First-principles data

| crystal | symmetry | theory | mean electron effective mass [electron masses] |
|---|---|---|---|
| Ni(BrO₄)₂·6H₂O | P-3 | r2SCAN+rVV10 | 0.83 |
| Mg₆ZrS₈ | Fm-3m | DFT-r2SCAN | 0.98 |
| NbPtGa | F-43m | DFT-r2SCAN | 0.19 |
| VO₂F | Pnma | r2SCAN+rVV10 | 4.80 |
| Cs₃Ca₂PbF₉ | P-3m1 | DFT-r2SCAN | 1.20 |
| Rb₂TcI₄Br₂ | I4/mmm | r2SCAN+rVV10 | 2.50 |
| ScMnAsO | P4/nmm | DFT-r2SCAN | 2.40 |
| PrNdN₂ | R-3m | DFT-r2SCAN | 0.11 |
| Ca₂MgNpN₄ | I4/mmm | DFT-r2SCAN | 3.00 |
| C₁₀H₅Cl₄NS₂ | P2₁ | r2SCAN+rVV10 | 5.60 |
| BiNiNbO₅ | P-1 | r2SCAN+U | 2.70 |
| NbSeCl | R3m | r2SCAN+rVV10 | 0.78 |
| RbNbCl₆ | C2/c | r2SCAN+rVV10 | 3.80 |
| AgCr(SeO₃)₂ | Pna2₁ | r2SCAN+U | 1.10 |
| RbTlBiBr₆ | P312 | r2SCAN+rVV10 | 4.00 |
| BaCoTaO5 | C2/c | r2SCAN+U | 20.00 |